Computed values

PET-OMat-S (machine-learned potential) gives Nb₃W in Pm3̄n (+2.25% shear deformation between [001] and [110]) an energy relative to the unstrained cell of 1.334 meV/atom and a shear stress of 1.036 GPa.